DFT results

GaMo3O6 (C2/m)
functional: DFT (r2SCAN)
formation enthalpy: -1.77 eV per atom

SrAgAl (Pmmn)
functional: DFT (r2SCAN)
formation enthalpy: -0.24 eV per atom

MgNb (C2/m)
functional: DFT (r2SCAN)
formation enthalpy: 0.04 eV per atom

Ag2ZnSiO4 (Pc)
functional: DFT (r2SCAN)
formation enthalpy: -1.60 eV per atom

Co3ZrO5 (Pc)
functional: r2SCAN+U
formation enthalpy: -2.08 eV per atom

MgAl6P4Te4 (F-43m)
functional: r2SCANh
formation enthalpy: -0.68 eV per atom

ZnCr4N3 (Cmcm)
functional: DFT (r2SCAN)
formation enthalpy: -0.62 eV per atom

Al4Si3 (R-3m)
functional: DFT (r2SCAN)
formation enthalpy: 0.19 eV per atom